DD-RSH-CAM run on monoclinic hafnium dioxide (space group P2₁/c, #14), arsenic incorporated on the hafnium sublattice finished: shortest As–O bond length, q = +1 = 1.78 Å, off-center displacement of As (charge state +1) = 0.25 Å, shortest As–O bond length, q = -1 = 1.80 Å, off-center displacement of As (charge state -1) = 0.41 Å
hybrid DFT (HSE06) run on B-tantalum(V) oxide, interstitial arsenic atom finished: shortest As–O bond length, q = +5 = 1.79 Å, shortest As–O bond length, q = +3 = 1.82 Å, shortest As–O bond length, q = -1 = 2.02 Å